Relaxed structures from a DFT study of interstitial N at the threading edge (a-type) dislocation in AlN (P63mc)

They can include metastable forms and reference structures, such as a clean host or a free molecule. Learned potentials proposed many of the starting structures, and made any amorphous part.

The defect in the dipole's cell (Al340N341, net moment 1 μB), relaxed in r2SCAN:
681
Lattice="26.4386 0 -0.0002 1.6211 26.9622 -0.0001 0 0 9.9566" pbc="T T T"
Al 25.091 16.381 0
Al 1.537 16.665 0.001
Al 26.323 19.31 0.012
Al 2.856 19.505 0.004
Al 27.39 22.07 0.001
Al 23.54 18.908 0.068
Al 24.204 21.921 0.06
N 8.986 9.059 1.82
N 22.209 16.196 1.835
N 18.91 0.202 1.895
N 22.182 0.163 1.901
N 25.481 0.258 1.902
N 2.368 0.422 1.9
N 15.596 0.367 1.892
N 5.691 0.591 1.899
N 12.278 0.557 1.894
N 8.985 0.658 1.898
N 20.564 2.826 1.893
N 23.802 2.834 1.896
N 0.636 2.934 1.898
N 17.317 2.905 1.894
N 3.953 3.101 1.899
N 14.019 3.074 1.895
N 7.315 3.303 1.901
N 10.666 3.291 1.899
N 19.004 5.519 1.891
N 22.186 5.48 1.891
N 25.375 5.522 1.894
N 2.163 5.646 1.899
N 15.798 5.638 1.895
N 5.459 5.863 1.906
N 12.519 5.853 1.903
N 8.986 6.246 1.931
N 20.659 8.185 1.882
N 23.725 8.181 1.884
N 17.616 8.284 1.881
N 26.78 8.274 1.886
N 3.339 8.463 1.882
N 14.629 8.469 1.877
N 11.758 8.746 1.855
N 6.212 8.752 1.857
N 22.196 10.876 1.875
N 25.183 10.934 1.879
N 19.214 10.953 1.872
N 1.689 11.122 1.882
N 16.277 11.146 1.874
N 4.592 11.373 1.875
N 13.375 11.38 1.868
N 7.488 11.621 1.858
N 10.482 11.621 1.856
N 20.723 13.601 1.862
N 23.678 13.58 1.87
N 17.817 13.825 1.869
N 26.594 13.778 1.882
N 3.061 14.027 1.883
N 14.905 14.048 1.87
N 5.989 14.238 1.874
N 11.978 14.244 1.867
N 8.985 14.311 1.868
N 25.082 16.408 1.881
N 19.351 16.491 1.86
N 1.529 16.686 1.891
N 16.439 16.723 1.865
N 4.473 16.882 1.884
N 13.492 16.898 1.87
N 7.472 16.984 1.878
N 10.493 16.988 1.874
N 23.56 19.002 1.914
N 20.982 19.146 1.862
N 26.344 19.328 1.897
N 18.075 19.383 1.851
N 2.867 19.515 1.891
N 15.093 19.544 1.869
N 5.905 19.631 1.886
N 12.052 19.647 1.876
N 8.979 19.677 1.881
N 20.177 21.93 1.859
N 27.374 22.046 1.912
N 16.949 22.112 1.878
N 4.176 22.211 1.899
N 7.378 22.307 1.892
N 10.562 22.325 1.887
N 13.745 22.258 1.882
N 22.157 24.438 1.905
N 25.51 24.534 1.911
N 18.787 24.634 1.89
N 2.411 24.719 1.904
N 15.478 24.814 1.887
N 5.709 24.878 1.898
N 12.213 24.942 1.89
N 8.969 24.963 1.894
N 24.057 21.813 1.961
Al 19.449 18.299 2.442
Al 22.524 20.535 2.437
Al 18.537 21.149 2.414
Al 20.419 23.668 2.433
Al 18.928 2.011 2.471
Al 22.182 1.972 2.475
Al 25.456 2.058 2.478
Al 2.326 2.215 2.478
Al 15.636 2.166 2.471
Al 5.662 2.394 2.477
Al 12.312 2.364 2.472
Al 8.988 2.474 2.474
Al 20.586 4.624 2.476
Al 23.787 4.632 2.478
Al 0.575 4.727 2.48
Al 17.377 4.704 2.474
Al 3.849 4.888 2.482
Al 14.12 4.867 2.477
Al 7.213 5.096 2.499
Al 10.772 5.084 2.498
Al 19.105 7.315 2.478
Al 22.191 7.275 2.479
Al 25.282 7.316 2.482
Al 1.912 7.436 2.485
Al 16.052 7.433 2.479
Al 4.908 7.627 2.486
Al 13.064 7.622 2.481
Al 7.729 7.933 2.492
Al 10.24 7.926 2.489
Al 20.684 9.975 2.477
Al 23.705 9.969 2.481
Al 17.688 10.08 2.476
Al 26.71 10.067 2.483
Al 3.225 10.26 2.482
Al 14.746 10.27 2.474
Al 6.123 10.526 2.476
Al 11.848 10.524 2.471
Al 8.986 10.759 2.472
Al 19.213 12.736 2.472
Al 22.195 12.651 2.476
Al 25.185 12.712 2.483
Al 1.68 12.915 2.484
Al 16.293 12.947 2.47
Al 4.588 13.161 2.48
Al 13.383 13.17 2.47
Al 7.504 13.371 2.478
Al 10.467 13.373 2.475
Al 23.692 15.336 2.482
Al 20.709 15.363 2.468
Al 17.824 15.624 2.463
Al 26.601 15.561 2.49
Al 3.059 15.819 2.485
Al 14.914 15.843 2.467
Al 5.998 16.012 2.482
Al 11.971 16.02 2.473
Al 8.984 16.081 2.477
Al 22.208 17.906 2.466
Al 25.042 18.172 2.516
Al 1.447 18.48 2.493
Al 16.535 18.52 2.458
Al 4.418 18.666 2.485
Al 13.545 18.684 2.467
Al 7.453 18.764 2.478
Al 10.508 18.77 2.473
Al 25.823 21.061 2.501
Al 2.612 21.287 2.483
Al 15.304 21.326 2.454
Al 5.805 21.413 2.477
Al 12.134 21.432 2.466
Al 8.974 21.461 2.473
Al 23.859 23.625 2.489
Al 27.231 23.83 2.482
Al 17.088 23.901 2.45
Al 4.098 23.996 2.479
Al 13.815 24.049 2.464
Al 7.356 24.097 2.475
Al 10.584 24.116 2.47
Al 22.158 26.271 2.468
Al 25.47 26.342 2.479
Al 18.84 26.426 2.463
Al 2.361 26.51 2.479
Al 15.522 26.613 2.465
Al 5.682 26.672 2.476
Al 12.233 26.743 2.469
Al 8.97 26.763 2.473
N 7.698 7.841 4.344
N 10.271 7.836 4.342
N 8.985 10.728 4.329
N 20.695 15.334 4.345
N 22.211 17.855 4.316
N 19.418 18.247 4.321
N 18.926 2.032 4.383
N 22.183 1.993 4.386
N 25.457 2.081 4.387
N 2.327 2.243 4.388
N 15.634 2.19 4.383
N 5.666 2.422 4.391
N 12.307 2.389 4.388
N 8.988 2.497 4.39
N 20.588 4.636 4.38
N 23.787 4.646 4.381
N 0.572 4.745 4.383
N 17.38 4.717 4.38
N 3.845 4.91 4.388
N 14.124 4.885 4.384
N 7.227 5.127 4.394
N 10.756 5.116 4.392
N 19.11 7.312 4.37
N 22.191 7.276 4.372
N 25.278 7.316 4.374
N 1.897 7.429 4.372
N 16.066 7.422 4.367
N 4.876 7.602 4.365
N 13.096 7.595 4.361
N 20.681 9.965 4.365
N 23.707 9.961 4.368
N 17.682 10.063 4.363
N 26.716 10.053 4.371
N 3.23 10.241 4.37
N 14.74 10.248 4.363
N 6.127 10.498 4.356
N 11.843 10.495 4.353
N 22.194 12.636 4.361
N 19.199 12.714 4.357
N 25.197 12.695 4.367
N 1.693 12.897 4.372
N 16.277 12.922 4.36
N 4.601 13.14 4.367
N 13.368 13.147 4.359
N 7.511 13.351 4.354
N 10.458 13.352 4.351
N 23.7 15.312 4.359
N 26.606 15.547 4.375
N 17.807 15.595 4.351
N 3.066 15.802 4.375
N 14.901 15.822 4.358
N 6.004 15.998 4.367
N 11.962 16.005 4.359
N 8.983 16.07 4.362
N 25.014 18.161 4.384
N 1.429 18.466 4.385
N 16.532 18.502 4.353
N 4.41 18.659 4.38
N 13.544 18.675 4.363
N 7.451 18.761 4.373
N 10.506 18.766 4.368
N 22.462 20.616 4.413
N 18.526 21.138 4.364
N 25.777 21.074 4.427
N 2.593 21.296 4.399
N 15.311 21.329 4.37
N 5.798 21.422 4.386
N 12.137 21.438 4.374
N 8.973 21.47 4.378
N 23.847 23.645 4.406
N 20.427 23.724 4.367
N 17.088 23.922 4.373
N 27.222 23.853 4.398
N 4.095 24.019 4.391
N 7.356 24.116 4.385
N 10.585 24.132 4.38
N 13.816 24.067 4.376
N 22.158 26.297 4.389
N 25.469 26.365 4.394
N 2.362 26.538 4.391
N 18.838 26.455 4.381
N 15.518 26.638 4.381
N 5.684 26.699 4.389
N 8.971 26.786 4.386
N 12.231 26.765 4.383
Al 5.445 5.871 4.941
Al 12.531 5.859 4.937
Al 8.984 6.302 4.861
Al 8.986 9 4.941
Al 19.338 16.453 4.946
Al 20.969 19.011 4.931
Al 18.907 0.229 4.958
Al 22.182 0.189 4.963
Al 25.483 0.286 4.966
Al 15.592 0.393 4.957
Al 2.369 0.452 4.966
Al 5.693 0.615 4.962
Al 12.275 0.58 4.956
Al 8.984 0.678 4.958
Al 20.564 2.844 4.962
Al 17.316 2.926 4.958
Al 23.803 2.856 4.963
Al 0.636 2.959 4.963
Al 3.952 3.127 4.961
Al 14.019 3.097 4.956
Al 7.315 3.329 4.953
Al 10.666 3.317 4.951
Al 19.009 5.528 4.96
Al 22.186 5.491 4.962
Al 25.372 5.534 4.963
Al 15.809 5.647 4.954
Al 2.153 5.658 4.959
Al 20.66 8.182 4.964
Al 23.725 8.18 4.967
Al 17.618 8.276 4.963
Al 26.777 8.27 4.968
Al 3.333 8.449 4.968
Al 14.635 8.452 4.962
Al 6.216 8.716 4.957
Al 11.754 8.71 4.954
Al 19.206 10.938 4.964
Al 22.195 10.865 4.968
Al 25.189 10.922 4.972
Al 1.699 11.105 4.971
Al 16.267 11.125 4.96
Al 4.605 11.351 4.967
Al 13.363 11.356 4.96
Al 7.5 11.591 4.962
Al 10.471 11.591 4.96
Al 20.713 13.581 4.964
Al 23.683 13.563 4.974
Al 17.801 13.8 4.956
Al 26.605 13.761 4.975
Al 3.076 14.006 4.972
Al 14.89 14.024 4.958
Al 6.002 14.218 4.968
Al 11.965 14.224 4.961
Al 8.984 14.295 4.963
Al 22.202 16.171 4.977
Al 25.076 16.391 4.987
Al 1.532 16.666 4.98
Al 16.43 16.7 4.954
Al 4.478 16.866 4.975
Al 13.484 16.881 4.96
Al 7.474 16.973 4.969
Al 10.49 16.978 4.964
Al 23.487 18.984 4.988
Al 26.305 19.307 5.005
Al 18.09 19.352 4.953
Al 2.846 19.504 4.985
Al 15.101 19.533 4.957
Al 5.898 19.628 4.974
Al 12.054 19.643 4.962
Al 8.978 19.676 4.967
Al 23.986 21.825 4.99
Al 20.105 22.002 4.972
Al 16.95 22.128 4.95
Al 27.351 22.063 4.988
Al 4.167 22.225 4.975
Al 7.376 22.319 4.968
Al 10.564 22.335 4.962
Al 13.749 22.268 4.957
Al 22.157 24.475 4.964
Al 25.504 24.557 4.975
Al 2.408 24.745 4.972
Al 18.781 24.661 4.951
Al 15.477 24.835 4.954
Al 5.709 24.9 4.968
Al 8.97 24.981 4.963
Al 12.213 24.959 4.959
N 11.757 8.745 6.833
N 6.212 8.752 6.836
N 8.986 9.059 6.799
N 13.375 11.379 6.847
N 7.488 11.621 6.837
N 10.482 11.621 6.834
N 20.722 13.605 6.841
N 23.673 13.589 6.85
N 17.814 13.821 6.845
N 14.904 14.046 6.848
N 11.978 14.244 6.846
N 8.984 14.311 6.847
N 22.199 16.223 6.835
N 19.338 16.479 6.831
N 16.435 16.72 6.844
N 13.49 16.898 6.848
N 20.905 19.11 6.77
N 23.486 19.096 6.846
N 18.059 19.375 6.832
N 15.088 19.545 6.845
N 20.303 21.87 6.807
N 18.909 0.2 6.874
N 22.18 0.165 6.878
N 25.48 0.257 6.879
N 2.367 0.421 6.878
N 15.601 0.357 6.871
N 5.691 0.591 6.877
N 12.279 0.555 6.872
N 8.985 0.658 6.876
N 20.563 2.825 6.872
N 23.802 2.835 6.874
N 0.636 2.934 6.876
N 17.317 2.904 6.871
N 3.953 3.1 6.877
N 14.02 3.071 6.873
N 7.315 3.303 6.879
N 10.667 3.29 6.877
N 19.004 5.519 6.869
N 22.185 5.48 6.869
N 25.375 5.522 6.872
N 2.163 5.646 6.877
N 15.799 5.638 6.873
N 5.459 5.863 6.885
N 12.519 5.852 6.881
N 8.986 6.246 6.909
N 20.659 8.186 6.86
N 23.725 8.182 6.863
N 17.616 8.284 6.859
N 26.779 8.276 6.864
N 3.338 8.465 6.861
N 14.629 8.468 6.855
N 22.195 10.878 6.853
N 25.181 10.938 6.858
N 19.214 10.953 6.851
N 1.687 11.125 6.86
N 16.276 11.144 6.852
N 4.591 11.374 6.853
N 26.589 13.787 6.861
N 3.059 14.029 6.861
N 5.988 14.238 6.852
N 25.065 16.432 6.863
N 1.522 16.69 6.868
N 4.469 16.882 6.862
N 7.47 16.984 6.856
N 10.492 16.989 6.852
N 26.318 19.335 6.882
N 2.852 19.513 6.871
N 5.9 19.63 6.865
N 12.05 19.647 6.854
N 8.977 19.677 6.859
N 23.935 21.821 6.895
N 27.347 22.044 6.889
N 16.971 22.107 6.851
N 4.168 22.209 6.877
N 7.376 22.307 6.87
N 10.562 22.324 6.865
N 13.75 22.257 6.86
N 22.153 24.45 6.884
N 25.502 24.531 6.89
N 18.804 24.603 6.863
N 2.407 24.716 6.881
N 15.483 24.809 6.865
N 5.707 24.876 6.876
N 12.214 24.94 6.869
N 8.969 24.962 6.872
Al 22.079 20.649 7.166
Al 15.639 2.161 7.449
Al 11.847 10.524 7.449
Al 8.985 10.759 7.45
Al 16.291 12.943 7.448
Al 13.381 13.169 7.449
Al 20.703 15.368 7.447
Al 17.816 15.615 7.441
Al 14.91 15.841 7.446
Al 22.194 17.96 7.441
Al 19.412 18.269 7.423
Al 16.52 18.516 7.44
Al 13.541 18.684 7.446
Al 18.536 21.122 7.413
Al 25.752 21.071 7.446
Al 15.308 21.324 7.434
Al 12.135 21.432 7.444
Al 20.449 23.668 7.432
Al 17.092 23.896 7.436
Al 13.817 24.048 7.443
Al 10.585 24.115 7.448
Al 18.846 26.413 7.443
Al 15.523 26.609 7.444
Al 12.234 26.742 7.447
Al 18.926 2.01 7.45
Al 22.182 1.974 7.453
Al 25.456 2.057 7.455
Al 2.325 2.214 7.456
Al 5.662 2.394 7.455
Al 12.313 2.362 7.45
Al 8.989 2.473 7.452
Al 20.585 4.624 7.454
Al 23.787 4.633 7.456
Al 0.575 4.728 7.458
Al 17.377 4.703 7.453
Al 3.849 4.889 7.46
Al 14.121 4.865 7.455
Al 7.213 5.096 7.477
Al 10.773 5.083 7.476
Al 19.105 7.315 7.456
Al 22.191 7.275 7.458
Al 25.282 7.317 7.46
Al 1.911 7.437 7.463
Al 16.052 7.432 7.458
Al 4.907 7.628 7.464
Al 13.064 7.62 7.46
Al 7.729 7.934 7.47
Al 10.239 7.926 7.467
Al 20.684 9.975 7.456
Al 23.705 9.971 7.459
Al 17.688 10.08 7.454
Al 26.709 10.069 7.462
Al 3.223 10.262 7.46
Al 14.745 10.269 7.452
Al 6.122 10.527 7.454
Al 19.213 12.736 7.45
Al 22.194 12.654 7.455
Al 25.181 12.718 7.461
Al 1.675 12.92 7.461
Al 4.586 13.162 7.458
Al 7.503 13.371 7.457
Al 10.466 13.373 7.453
Al 23.684 15.35 7.462
Al 26.588 15.576 7.465
Al 3.053 15.822 7.463
Al 5.995 16.012 7.46
Al 11.969 16.02 7.451
Al 8.983 16.081 7.455
Al 24.969 18.22 7.463
Al 1.424 18.483 7.472
Al 4.409 18.667 7.462
Al 7.45 18.765 7.456
Al 10.506 18.77 7.451
Al 2.597 21.286 7.455
Al 5.801 21.412 7.454
Al 8.973 21.461 7.45
Al 23.848 23.617 7.453
Al 27.224 23.828 7.458
Al 4.095 23.995 7.456
Al 7.355 24.096 7.452
Al 22.159 26.277 7.451
Al 25.469 26.342 7.452
Al 2.36 26.508 7.456
Al 5.681 26.671 7.454
Al 8.97 26.763 7.451
N 21.537 20.723 9.23
N 19.11 7.313 9.348
N 16.066 7.421 9.346
N 4.876 7.602 9.343
N 13.096 7.594 9.34
N 7.698 7.841 9.322
N 10.271 7.835 9.321
N 20.682 9.966 9.343
N 23.707 9.962 9.347
N 17.682 10.063 9.342
N 26.715 10.055 9.349
N 3.23 10.241 9.348
N 14.74 10.247 9.341
N 6.127 10.497 9.335
N 11.843 10.494 9.331
N 8.985 10.728 9.307
N 22.194 12.64 9.339
N 19.2 12.716 9.335
N 25.195 12.699 9.345
N 1.695 12.895 9.349
N 16.275 12.919 9.338
N 4.602 13.139 9.345
N 13.367 13.146 9.337
N 7.511 13.351 9.332
N 10.458 13.352 9.329
N 20.692 15.341 9.322
N 23.697 15.323 9.335
N 17.799 15.585 9.33
N 14.897 15.821 9.336
N 6.005 15.998 9.345
N 11.96 16.004 9.337
N 8.983 16.07 9.34
N 22.195 17.913 9.306
N 25.037 18.15 9.343
N 19.384 18.217 9.307
N 16.516 18.499 9.332
N 13.539 18.675 9.341
N 10.506 18.766 9.346
N 18.504 21.139 9.33
N 15.307 21.331 9.347
N 20.428 23.72 9.348
N 18.926 2.03 9.362
N 22.183 1.995 9.364
N 25.46 2.087 9.365
N 2.328 2.246 9.366
N 15.635 2.188 9.36
N 5.667 2.422 9.369
N 12.307 2.389 9.366
N 8.988 2.497 9.368
N 20.587 4.637 9.358
N 23.787 4.648 9.359
N 0.572 4.747 9.361
N 17.38 4.716 9.358
N 3.845 4.911 9.366
N 14.125 4.885 9.362
N 7.228 5.128 9.372
N 10.756 5.116 9.37
N 22.191 7.276 9.35
N 25.278 7.317 9.352
N 1.897 7.43 9.35
N 26.615 15.54 9.35
N 3.07 15.801 9.353
N 1.441 18.464 9.363
N 4.416 18.658 9.357
N 7.452 18.761 9.351
N 25.838 21.092 9.39
N 2.611 21.297 9.373
N 5.803 21.423 9.363
N 12.136 21.439 9.352
N 8.974 21.47 9.356
N 23.885 23.675 9.388
N 17.088 23.922 9.352
N 27.234 23.863 9.377
N 4.098 24.021 9.369
N 7.358 24.117 9.363
N 10.585 24.133 9.358
N 13.815 24.067 9.355
N 22.161 26.297 9.37
N 18.839 26.449 9.357
N 25.478 26.385 9.368
N 2.365 26.544 9.368
N 15.518 26.638 9.359
N 5.686 26.701 9.367
N 8.971 26.786 9.364
N 12.231 26.765 9.361
N 22.873 20.662 9.637
Al 8.984 6.302 9.839
Al 18.906 0.225 9.936
Al 22.183 0.193 9.942
Al 25.489 0.295 9.945
Al 15.594 0.389 9.934
Al 2.372 0.455 9.944
Al 5.693 0.616 9.94
Al 12.276 0.58 9.935
Al 8.985 0.678 9.937
Al 20.564 2.845 9.94
Al 17.316 2.925 9.936
Al 23.804 2.857 9.941
Al 0.638 2.963 9.942
Al 3.953 3.128 9.939
Al 14.019 3.096 9.934
Al 7.315 3.329 9.931
Al 10.666 3.317 9.929
Al 19.008 5.528 9.938
Al 22.186 5.491 9.94
Al 25.372 5.535 9.941
Al 15.809 5.646 9.932
Al 2.153 5.659 9.937
Al 5.445 5.872 9.919
Al 12.531 5.859 9.915
Al 20.66 8.183 9.942
Al 23.725 8.18 9.945
Al 17.618 8.276 9.941
Al 26.777 8.27 9.946
Al 3.333 8.449 9.946
Al 14.635 8.451 9.94
Al 6.217 8.716 9.936
Al 11.754 8.71 9.932
Al 8.986 9 9.92
Al 19.206 10.939 9.942
Al 22.195 10.867 9.946
Al 25.188 10.924 9.949
Al 1.7 11.104 9.949
Al 16.266 11.123 9.939
Al 4.605 11.35 9.945
Al 13.363 11.355 9.938
Al 7.5 11.591 9.94
Al 10.471 11.591 9.938
Al 20.713 13.585 9.942
Al 17.798 13.796 9.936
Al 3.077 14.005 9.949
Al 14.889 14.023 9.936
Al 6.003 14.217 9.946
Al 11.965 14.223 9.94
Al 8.984 14.295 9.941
Al 22.197 16.195 9.935
Al 19.324 16.442 9.932
Al 16.427 16.698 9.932
Al 13.483 16.881 9.939
Al 7.475 16.973 9.947
Al 10.49 16.978 9.943
Al 18.072 19.358 9.924
Al 15.094 19.535 9.937
Al 12.052 19.644 9.941
Al 8.978 19.676 9.946
Al 16.956 22.124 9.928
Al 7.379 22.32 9.946
Al 10.564 22.335 9.941
Al 13.749 22.269 9.935
Al 22.157 24.47 9.943
Al 18.793 24.647 9.934
Al 15.479 24.834 9.933
Al 5.711 24.902 9.946
Al 8.97 24.982 9.941
Al 12.213 24.959 9.937
Al 23.681 13.569 9.951
Al 26.609 13.757 9.952
Al 4.48 16.866 9.953
Al 20.895 19.022 9.954
Al 5.901 19.628 9.952
Al 20.173 21.937 9.955
Al 4.177 22.227 9.952
Al 25.526 24.592 9.951
Al 2.416 24.752 9.951
